DFT results

Compound  System  Functional  Remark  Result
C-doped Pca2₁ ZrO2 with C substituting on 1.56% of the anion sublattice and compensating O vacancies on 1.56% of O sites  zero external stress, Zr32CO62 periodic cell, one domain, index 1 for the long axis and 3 for the polar axis, pointing along P relative to fluorite  LDA  not checked against measurements  stiffness matrix element C11 384 GPa; stiffness matrix element C22 410 GPa; stiffness matrix element C33 402 GPa; stiffness matrix element C23 144 GPa; stiffness matrix element C13 133 GPa; stiffness matrix element C12 162 GPa
polar o-HfO2 co-doped on the cation sublattice with Sc (3.12%) and P (3.12%)  at zero stress, single quasirandom Hf30ScPO64 supercell without domain walls, tensor axes: 1 long axis, 3 along P (P = 0 in fluorite)  r²SCAN+rVV10  not checked against measurements  stiffness matrix element C11 365 GPa; stiffness matrix element C22 383 GPa; stiffness matrix element C33 380 GPa; stiffness matrix element C23 134 GPa; stiffness matrix element C13 114 GPa; stiffness matrix element C12 141 GPa
polar orthorhombic (Pca21) HfO2 with Y on 12.5% of the cation sites and Mo on 6.25% of the cation sites  stress-free, one quasi-random Hf26Y4Mo2O64 cell, single domain, axis 1 the long one and 3 along the polarization as counted from fluorite  PBEsol  not checked against measurements  stiffness matrix element C11 311 GPa; stiffness matrix element C22 351 GPa; stiffness matrix element C33 354 GPa; stiffness matrix element C23 117 GPa; stiffness matrix element C13 96 GPa; stiffness matrix element C12 120 GPa
polar o-Hf0.5Zr0.5O2 co-doped on the cation sublattice with Si (3.12%) and Ce (3.12%)  at zero stress, single quasirandom Hf15Zr15SiCeO64 supercell without domain walls, tensor axes: 1 long axis, 3 along P (P = 0 in fluorite)  HSE06  not checked against measurements  stiffness matrix element C11 353 GPa; stiffness matrix element C22 394 GPa; stiffness matrix element C33 382 GPa; stiffness matrix element C23 133 GPa; stiffness matrix element C13 104 GPa; stiffness matrix element C12 137 GPa
polar Pca2₁ phase of Hf0.25Zr0.75O2 with 6.25 cat.% Si  at zero stress, single quasirandom Zr23Hf7Si2O64 supercell without domain walls, tensor axes: 1 long axis, 3 along P (P = 0 in fluorite)  r²SCAN  not checked against measurements; a more distorted form of the stress-free polar phase is lower  stiffness matrix element C11 263 GPa; stiffness matrix element C22 381 GPa; stiffness matrix element C33 368 GPa; stiffness matrix element C23 137 GPa; stiffness matrix element C13 72 GPa; stiffness matrix element C12 116 GPa
polar o-HfO2 co-doped on the cation sublattice with La (3.12%) and V (3.12%)  at zero stress, single quasirandom Hf30LaVO64 supercell without domain walls, tensor axes: 1 long axis, 3 along P (P = 0 in fluorite)  LDA  not checked against measurements  stiffness matrix element C11 306 GPa; stiffness matrix element C22 370 GPa; stiffness matrix element C33 355 GPa; stiffness matrix element C23 111 GPa; stiffness matrix element C13 79 GPa; stiffness matrix element C12 109 GPa
polar Pca2₁ phase of ZrO2 with 6.25 cat.% Sn  biaxially strained (0%) (001) film, one Zr30Sn2O64 special quasi-random supercell, monodomain state, direction 1 the long axis and direction 3 the polar axis, with P measured from fluorite  PBEsol  not checked against measurements  stiffness matrix element C11 329 GPa; stiffness matrix element C22 367 GPa; stiffness matrix element C33 356 GPa; stiffness matrix element C23 119 GPa; stiffness matrix element C13 93 GPa; stiffness matrix element C12 129 GPa
polar orthorhombic (Pca21) HfO2 with Ca on 6.25% of the cation sites and Nb on 12.5% of the cation sites  stress-free, one quasi-random Hf26Nb4Ca2O64 cell, single domain, axis 1 the long one and 3 along the polarization as counted from fluorite  r²SCAN  not checked against measurements; linear only in small strains  stiffness matrix element C11 323 GPa; stiffness matrix element C22 388 GPa; stiffness matrix element C33 386 GPa; stiffness matrix element C23 128 GPa; stiffness matrix element C13 102 GPa; stiffness matrix element C12 123 GPa
polar orthorhombic (Pca21) HfO2 with Ba on 6.25% of the cation sites and W on 6.25% of the cation sites  stress-free, one quasi-random Hf28Ba2W2O64 cell, single domain, axis 1 the long one and 3 along the polarization as counted from fluorite  LDA  not checked against measurements  stiffness matrix element C11 348 GPa; stiffness matrix element C22 373 GPa; stiffness matrix element C33 348 GPa; stiffness matrix element C23 142 GPa; stiffness matrix element C13 118 GPa; stiffness matrix element C12 151 GPa
polar o-ZrO2 co-doped on the cation sublattice with Zn (6.25%) and W (6.25%)  at zero stress, single quasirandom Zr28Zn2W2O64 supercell without domain walls, tensor axes: 1 long axis, 3 along P (P = 0 in fluorite)  r²SCAN+rVV10  not checked against measurements  stiffness matrix element C11 323 GPa; stiffness matrix element C22 360 GPa; stiffness matrix element C33 358 GPa; stiffness matrix element C23 120 GPa; stiffness matrix element C13 94 GPa; stiffness matrix element C12 124 GPa
Mg-substituted wurtzite ZnS (16.7% cation-site substitution)  fully relaxed, single Zn40Mg8S48 SQS, single domain  PBEsol  not checked against measurements  stiffness matrix element C11 116 GPa; stiffness matrix element C12 58 GPa; stiffness matrix element C13 47 GPa; stiffness matrix element C33 134 GPa; stiffness matrix element C44 26 GPa
polar orthorhombic (Pca21) Hf0.5Zr0.5O2 with Sr on 3.12% of the cation sites, compensating vacancies on 1.56% of the O sites and uncompensated vacancies on 3.12% of the O sites  stress-free, one quasi-random Zr16Hf15SrO61 cell, single domain, axis 1 the long one and 3 along the polarization as counted from fluorite  r²SCAN  not checked against measurements  stiffness matrix element C11 339 GPa; stiffness matrix element C22 374 GPa; stiffness matrix element C33 366 GPa; stiffness matrix element C23 125 GPa; stiffness matrix element C13 107 GPa; stiffness matrix element C12 135 GPa